{"formula": "diffusive transport of tin along the Σ3[1-10](111) symmetric tilt GB in rhodium (fcc)", "xc": "DFT (r2SCAN)", "remark": "this method missed its lab check", "Em of the Sn–vacancy complex on Rh sites, ∥ [1-10] [eV]": 1.77, "Em of the Sn–vacancy complex on Rh sites, ∥ [11-2] [eV]": 1.77}